[RPBE-D3//r2SCAN+rVV10] W(CO)6 adsorbed on Cl-terminated Si(100)-(2×1) with one Cl per dimer atom, non-dissociative adsorption, θ = 0.85 nm⁻² (remark: not checked against measurements): adsorption energy (negative if bound) = -0.15 eV
[ωB97X-D3(BJ)] product adduct in the gas-phase ligand-exchange reaction of WF6 with AlH3 to give WHF5 and AlH2F, total electron spin 0: F-Al Mayer bond order (additional bond between the two reactants) = 0.70, total Hirshfeld charge on the first reactant's atoms = -0.34 e
[PBEsol at r2SCAN's lattice] β-Si3N4, carbon in an interstitial position, charge +3, Cs symmetry, local vibrational mode: the 3rd highest of 3, in a phonon gap (remark: its lab check passed, but had no case like this; may lie within the host's longitudinal optical band): harmonic wavenumber = 747 cm-1
[r2SCAN + a Boltzmann size-effect model] delta′-Al3Li (Pm-3m), single-crystalline, (001) top surface, in-plane current with I ⟂ [100], specularity parameter p = 0 at all surfaces (remark: not checked against measurements; its bulk resistivity comes from a calculation that missed its lab check): thin-film resistivity at 295 K (5 nm thick) = 11.1 μΩ cm, thin-film resistivity at 295 K (10 nm thick) = 8.14 μΩ cm, thin-film resistivity at 295 K (20 nm thick) = 6.42 μΩ cm
[RPBE//r2SCAN+rVV10] Br/Mo(110) with 10.7 Br atoms nm⁻² adsorbed on the originally clean surface, simulation cell with a 0.84 nm² cross-section parallel to the surface (remark: r2SCAN+rVV10 missed its lab check on level shifts): work function = 4.82 eV, change in work function from the unmodified surface = 0.43 eV
[transition-state theory on HSE06-D3(BJ)//r2SCAN+rVV10] amorphous InGaZnO4 with 6.9 OH per nm², etch step HF(g) → F (on 1 Ga) + H (on 1 O) (HF splitting its H-F bond, starting over Ga and O), 1.16 nm² cell (remark: not checked against measurements; one patch of a glass that a learned potential made; the surface is metastable, as it has a lower form): log10 of the rate of crossing the barrier in s⁻¹ (from the gas at 1 Torr, per free site, 600 °C) = 4.9, log10 of the rate constant of crossing the barrier in s⁻¹ (from the adsorbed state, 25 °C) = 6.8, log10 of the rate constant of crossing the barrier in s⁻¹ (from the adsorbed state, 250 °C) = 9.3, log10 of the rate constant of crossing the barrier in s⁻¹ (from the adsorbed state, 600 °C) = 10.7
[r2SCAN meta-GGA] GaN, gallium-site vacancy, total spin moment of 3 μB in the 0 charge state and 2 μB in the -1 charge state (remark: the spin is unsure; such energies were too low in their lab check): vertical emission energy if radiative (electron capture at charge 0) = 1.01 eV, vertical photoionization energy (electron release from charge -1) = 1.74 eV, vertical emission energy if radiative (hole capture at charge -1) = 0.62 eV, vertical photoionization energy (hole release from charge 0) = 1.35 eV
[HSE06+rVV10 on r2SCAN+rVV10 geometries] one Ni atom on free-standing monolayer 1H-WS2 with two neighbouring S vacancies in the upper face (remark: the same calculation in r2SCAN+rVV10 missed its lab check): binding energy (at its deepest site, against the free atom, positive if bound) = 3.52 eV, energy relative to the free atom (at the transition state for passing through) = 0.66 eV, energy relative to an adatom on the pristine sheet (at its deepest site) = -1.44 eV, energy relative to an adatom on the pristine sheet (at the transition state for passing through) = 2.74 eV
[transition-state theory on HSE06-D3(BJ)//r2SCAN+rVV10] amorphous HfO2 with 6.7 OH per nm², MoOF4 adsorbed, 1.19 nm² cell, gas at 10 Pa (remark: not checked against measurements; includes a rearrangement of the surface; one patch of a glass that a learned potential made; the adsorbed molecule has a nearly broken bond): log10 of the equilibrium fractional coverage by the intact molecule, ignoring reactions (250 °C) = 0.0
[r2SCAN meta-GGA] amorphous In-Ga-Zn-O (In:Ga:Zn = 2:1:1), O atom (bonded to 1 In, 1 Ga and 1 Zn; 2.45 Å from the defect) at interstitial H (charge +1; as a hydroxyl; nearest metals Zn at 2.6 Å, In at 2.6 Å, In at 2.6 Å, Zn at 3.0 Å and Ga at 3.0 Å) (remark: not checked against measurements; a learned potential made the glass; without the cell's charged background, about 0.2 eV higher per unit of positive charge; with the core hole its sign may differ): initial-state O 1s binding-energy shift (relative to its element's mean in the defect-free film) = 0.37 eV, initial-state O 1s binding-energy shift (relative to the same atom without the defect) = 0.18 eV
[HSE06 ΔSCF on r2SCAN+rVV10 geometries] α-cristobalite SiO2(101) surface with 4.9 single silanol groups per nm², C atom (in C5H9N2, which has no bond to the surface; bonded to H, C and N; one of 2 alike) of reacted 1,3-dimethylimidazol-2-ylidene (turned into C5H9N2 (with H from the slab, with no bond to the surface)), θ = 0.61 nm⁻² (remark: its lab check passed, but had no case like this; other products may be lower): core-level C 1s binding energy (from the vacuum level of the adsorbate-free surface, calibrated to one measured line) = 292.26 eV
[r2SCAN meta-GGA] tetragonal HfSiO4 (I4_1/amd), substitutional boron impurity at the silicon site, q = -1, D2d: mean distance from B to 4 O neighbours (for the defect's B) = 1.510 Å, net spin moment = 0 μB
[r2SCAN+rVV10 on rev-vdW-DF2 geometries] bare Cu2O(111) surface, ordered monolayer of the phosphonic acid C6H6F9O3P (R-PO(OH)2 → RPO3H* + H*, R = 1H,1H,2H,2H-perfluorohexyl, H* on a surface anion), coverage 3.23 molecules nm⁻², 1 per surface cell (remark: not checked against measurements; a non-stoichiometric surface may be more stable; includes a rearrangement of the surface): reaction energy per molecule (from the uncoated surface and the gas, negative if favourable) = -2.90 eV
[r2SCAN ΔSCF] amorphous In-Ga-Zn oxide (In:Ga:Zn = 3:2:1), O atom (neighbours Ga at 2.00 Å (which has 5 O), In at 2.06 Å (6 O), In at 2.11 Å (6 O), In at 2.20 Å (6 O)), defect-free, quenched sample 2 (remark: not checked against measurements; a learned potential made the glass): core-level O 1s binding-energy shift (relative to its element's mean in the defect-free film) = 0.13 eV
[rev-vdW-DF2//r2SCAN+rVV10] initially bare cubic TaN(100), after replacing 2.6 N per nm² by O, simulation cell with a 0.77 nm² cross-section parallel to the surface (remark: a rebuilt layer, which a real surface needn't reach; r2SCAN+rVV10's magnetism here may be an artefact; the starting surface has a lower form): work function = 5.03 eV, change in work function from the unmodified surface = 1.52 eV
[harmonic transition-state theory on rev-vdW-DF2] loss of one H atom from adsorbed CH4 to the Ir(111) surface, leaving CH3* and H*, at a CH3C precoverage of 5.8 per nm², 1.03 nm² of surface per periodic cell (remark: this method missed its lab check on clean surfaces' barriers): log10 of the forward rate constant in s⁻¹ (200 °C) = 2.1, log10 of the forward rate constant in s⁻¹ (300 °C) = 3.6, log10 of the forward rate constant in s⁻¹ (400 °C) = 4.7, log10 of the backward rate constant in s⁻¹ (300 °C, per site at unit coverages) = 6.6, log10 of the reaction probability per collision from the gas (300 °C, if the layer doesn't block it) = -7.5
[ωB97M-V/SMD//B3LYP-D4] HF attack on cyclic SiF2O(SiH2O) (a molecular model of strained SiO2) in aqueous solution with cleavage of the Si–O bond at SiF2-O, associative pathway, 3 additional explicit waters, etchant concentration 1 mol/L (remark: this method missed its lab check): Gibbs energy of the product complex relative to the separated reactants (25 °C) = -103.2 kJ/mol
[optB88-vdW//r2SCAN+rVV10] bare (0001) face of ruthenium, reaction [C8H10N]* + Hf(NMe2)4 → NMe2* + [C8H10N]Hf(NMe2)3* (Hf(NMe2)4 = tetrakis(dimethylamido)hafnium) at a full inhibitor layer of N,N-dimethylaniline (bound by PhNMe2 → C8H10N* + ½ H2; 1.9 per nm²), cell footprint 1.57 nm² (remark: not checked against measurements; a structure isn't fully relaxed; from a constrained structure, not a true saddle): transition-state energy (relative to the separated reactants) = 3.44 eV, activation barrier (from the adsorbed state) = 4.50 eV
[PBEsol (partly with r2SCAN force constants) + T-matrix and Boltzmann transport] InP, substitutional titanium impurity at the indium site, defect charge +1, conc. 1E20 cm-3, temp. 300 K, relaxation-time approx., w/o free-carrier scattering (remark: the same calculation in r2SCAN missed its lab check on dopants that give free carriers; the defect's scattering is probably a little low): phonon frequency (below which 50% of the heat is carried) = 1.1 THz, phonon mean free path (below which 50% of the heat is carried) = 390 nm
[ωB97M-V/C-PCM//B3LYP-D4] OH⁻-induced splitting of SiF3-GeH3 (SiGe model cluster) at its Si–Ge bond under aqueous conditions, associative pathway, 3 additional explicit waters, etchant concentration 1 mol/L (remark: this method missed its lab check): Gibbs energy of the product complex relative to the separated reactants (25 °C) = -174.5 kJ/mol
[rev-vdW-DF2//r2SCAN+rVV10] initially clean Ge(100)-p(2×2) with buckled dimers after adsorption of 4.7 H atoms per nm², removal of one surface atom as GeH4(g), simulation cell with a 1.28 nm² cross-section parallel to the surface (remark: not checked against measurements; an upper bound): removal energy (at the easiest site found, with any ligands taken from the surface) = 3.38 eV
[LC-ωPBE-D3(BJ)/SMD//B3LYP-D4 with no outer waters] aqueous conversion of [Ru(C2O4)(H2O)4] (octahedral, singlet, ligand bound by 2 carboxyl O) to [Ru(C2O4)(H2O)5] (octahedral, singlet, ligand bound by 1 carboxyl O), balanced by liquid water; ligand, in any protonation state: oxalate (remark: not checked against measurements): standard Gibbs energy change at 25 °C = 37.2 kJ/mol
[r2SCAN+rVV10 with PBEsol's Born charges and ε∞] rutile TiO2 with 1 Si for Ti in 8 formula units, (110) film clamped to the lattice of RuO2, space group P1, the ideal rutile cell's axes a ≤ b, single domain at 0 K and fixed strain (remark: this method missed its lab check; for one orientation of the dopants; seems to include a switch that may be irreversible; the cell is polar, so this may be a frozen ferroelectric's response; r2SCAN+rVV10 missed a lab check of how strain shifts anatase's soft mode; undoped rutile TiO2 comes out much too soft): polarization induced by 1 MV/cm (normal to the film, in the softer sense) = 14.22 μC/cm², energy density stored at 1 MV/cm (normal to the film, in the softer sense) = 6.17 J/cm³
[PBE0-D3(BJ) on r2SCAN+rVV10 geometries] hydrogenated amorphous silicon (a-Si:H) containing 10% hydrogen (H12Si108 supercell), one H2 molecule, one simulation cell's bottleneck, ring of 8 Si atoms, centered 1.19 Å from the closest atom of the pristine glass, closest contact H···H = 1.62 Å (remark: not checked against measurements; a learned potential made the glass; for the intact gas, which may also react with the glass): barrier to permeation (highest point of the easiest path through the glass, relative to the free gas) = 1.33 eV, barrier to diffusion (highest point of the easiest path through the glass, relative to the lowest site) = 1.49 eV